First-principles data

Ga3Al2NAs4 (R3m) was studied in DFT (LDA), where its calculated band gap equals 0.00 eV. RuNi3Ge3Si (Pm) (+2.4% biaxial strain in the (001) plane) was studied in DFT (PBE), where its calculated band gap equals 0.00 eV. RbAgF3 (Pm-3m) (started as Pm-3m) was studied in DFT (PBE), where its calculated band gap equals 0.00 eV. Within HSE06@PBE, a 2D sheet of Hf2ZrS2Se4 is found to have a calculated band gap of 1.52 eV. Within DFT (LDA), Zr3STe5 (P3m1) (ε_biax = -3% in the (0001) plane) is found to have a calculated band gap of 0.00 eV. Within DFT (PBEsol), Hf2ZrV2Se10 (R3m) is found to have a calculated band gap of 0.00 eV. Within DFT (LDA), ZrPtSe4 (P2/m) (remark: doubtful: the gap is so narrow that the bands may be crossed or inverted) is found to have a calculated band gap of 0.04 eV. Measurements on YTaO4 (phase not stated) at ambient pressure find an optical gap of 5.0 eV (luminescence excitation spectrum). Within DFT (PBE), YTaO4 (P-4m2) (at 3 GPa) is found to have a calculated band gap of 2.43 eV.